Calculated properties

Task: estimate the vdW-DF3-opt1 result for rhombohedral In$_4$AlP$_4$Sb (No. 160).
Answer: formation energy from the elements -0.20 eV atom⁻¹

Q: What does r2SCAN give for rhombohedral Pb$_2$MgN$_6$C$_6$O$_6$ (No. 148)?
A: The formation energy from the elements is -0.90 eV atom⁻¹.

Q: What does MS1 give for tetragonal Nb-Pd compound NbPd$_4$ (No. 87)?
A: The formation energy from the elements is -0.41 eV atom⁻¹.

Task: estimate the r2SCAN result for orthorhombic Hf-Ti-Fe-Al compound HfTi$_2$Fe$_3$Al$_6$ (No. 44).
Answer: formation energy from the elements -0.25 eV atom⁻¹

Task: estimate the HSE06 result for trigonal B$_2$Al$_4$N$_5$P (No. 156).
Answer: formation energy from the elements -0.76 eV atom⁻¹

Q: What does HSE06 give for hexagonal Y$_3$PdAl$_3$Si$_2$ (yttrium palladium aluminum silicide) (No. 189)?
A: The formation energy from the elements is -0.91 eV atom⁻¹.

Q: What does r2SCAN+SOC give for tetragonal AuInS$_2$ (gold indium sulfide) (No. 115)?
A: The formation energy from the elements is -0.39 eV atom⁻¹.

Q: What does r2SCAN+D3(BJ) give for monoclinic ordered ZrSe$_{1.75}$S$_{0.25}$ (No. 8)?
A: The formation energy from the elements is -1.61 eV atom⁻¹.

Q: What does PBEsol give for tetragonal LiFeI$_4$ (lithium iron iodide) (No. 82)?
A: The formation energy from the elements is -0.67 eV atom⁻¹.

Task: estimate the PBEsol result for tetragonal LaRu$_2$SiP (No. 107).
Answer: formation energy from the elements -1.03 eV atom⁻¹

Q: What does PBEsol give for cubic Ca-Ag-La compound CaAg$_2$La (No. 225)?
A: The formation energy from the elements is -0.29 eV atom⁻¹.

Q: What does HSE06 give for tetragonal Ti$_3$VCN$_3$ (No. 99)?
A: The formation energy from the elements is -1.46 eV atom⁻¹.

Task: estimate the HSE06 result for rhombohedral Ni$_3$Zn$_3$Ge (nickel zinc germanide) (No. 166).
Answer: formation energy from the elements -0.22 eV atom⁻¹

Q: What does r2SCAN give for triclinic Mg$_2$ZnIn$_2$Se$_6$ (magnesium zinc indium selenide) (No. 1)?
A: The formation energy from the elements is -0.99 eV atom⁻¹.

Q: What does PBEsol give for orthorhombic Ga$_6$P$_5$As (No. 25)?
A: The formation energy from the elements is -0.39 eV atom⁻¹.

Task: estimate the SevenNet-l3i5 (machine-learned potential) result for cubic Sr-Cu compound SrCu$_2$ (No. 227).
Answer: formation energy from the elements 0.00 eV atom⁻¹

Task: estimate the GAM result for orthorhombic Ag-Au compound Ag$_5$Au (No. 47).
Answer: formation energy from the elements -0.02 eV atom⁻¹

Task: estimate the PBEsol result for cubic AgAlGe (silver aluminum germanide) (No. 216).
Answer: formation energy from the elements 0.11 eV atom⁻¹

Q: What does LAK give for CrMoNi8 (P4/m) (remark: doubtful: it includes the strain energy of another functional's geometry)?
A: The formation energy from the elements is 0.19 eV atom⁻¹.

Q: What does SCAN+rVV10 give for trigonal Cd$_3$HgZn$_2$Te$_6$ (cadmium mercury zinc telluride) (No. 156)?
A: The formation energy from the elements is -0.37 eV atom⁻¹.

Task: estimate the MACE-MPA-0 (machine-learned potential) result for Ag2FeSiS4 (Fmm2).
Answer: formation energy from the elements -0.32 eV atom⁻¹

Task: estimate the HSE06 result for KRb2Cu3AsP (R3m).
Answer: formation energy from the elements -0.37 eV atom⁻¹

Q: What does LDA give for rhombohedral TiZrVSe$_6$ (titanium zirconium vanadium selenide) (No. 146) (remark: doubtful: it includes the strain energy of another functional's geometry)?
A: The formation energy from the elements is -1.01 eV atom⁻¹.

Task: estimate the r2SCAN result for tetragonal SrCuRuGe$_2$ (strontium copper ruthenium germanide) (No. 119).
Answer: formation energy from the elements -0.40 eV atom⁻¹

Task: estimate the MACE-MPA-0+D3(BJ) (machine-learned potential) result for trigonal SrHgAsH (No. 156).
Answer: formation energy from the elements -0.54 eV atom⁻¹

Task: estimate the TPSS result for monoclinic ordered SnS$_{1.5}$Se$_{0.5}$ (No. 6) (remark: doubtful: it includes the strain energy of another functional's geometry).
Answer: formation energy from the elements -0.43 eV atom⁻¹

Task: estimate the MACE-MPA-0+D3(BJ) (machine-learned potential) result for cubic Sr$_2$LaNbO$_6$ (strontium lanthanum niobium oxide) (No. 225).
Answer: formation energy from the elements -3.08 eV atom⁻¹

Task: estimate the BEEF-vdW result for tetragonal Ca-La-Ga compound CaLa$_2$Ga$_3$ (No. 123).
Answer: formation energy from the elements -0.53 eV atom⁻¹

Q: What does rSCAN give for cubic Mn-Au-Ga compound MnAu$_2$Ga (No. 225) (remark: doubtful: it includes the strain energy of another functional's geometry)?
A: The formation energy from the elements is -0.23 eV atom⁻¹.

Task: estimate the PBEsol result for ScNbMoGa (P4mm).
Answer: formation energy from the elements -0.28 eV atom⁻¹

Q: What does PET-OMAD-S (machine-learned potential) give for cubic Li-Ag-Zn-In compound LiAgZnIn (No. 216)?
A: The formation energy from the elements is -0.19 eV atom⁻¹.

Q: What does r2SCAN give for rhombohedral ordered Zn$_{0.2}$Hg$_{0.8}$Te (No. 160)?
A: The formation energy from the elements is -0.26 eV atom⁻¹.